- Sm2SiO4(SeO4) (space group P-1, triclinic): derived from HSE06, and from the study of self-trapping (r2SCAN+rVV10, with the carrier's self-interaction removed), with any spin-orbit correction (remark: 4f levels left out) calculated band gap, with any spin-orbit shift, less the depth of the self-trapped hole's level 2.51 eV
- K5LiIn2NHS5 (space group P-1, triclinic): derived from HSE06, and from the study of self-trapping (r2SCAN+rVV10, with the carrier's self-interaction removed), with any spin-orbit correction calculated band gap, with any spin-orbit shift, less the depth of the self-trapped hole's level 1.71 eV